Calculations on aqueous-phase C₂H₃N (singlet; ligand, in any protonation state: acetonitrile) with ωB97M-V/SMD//B3LYP-D4 with no outer waters yield an intrinsic atomic orbital charge on the most negative donor atom of -0.41 e.

Calculations on the surface reaction SiH₃CH₃(a) → CH₃(a) + SiH₃(a) on (Sc,Si)-terminated ScSi(010) in the c < a < b axis convention with optB88-vdW//rev-vdW-DF2 (remark: not checked against measurements; the program warned about an electronic state) yield a reaction energy (each species adsorbed separately) of -0.04 eV.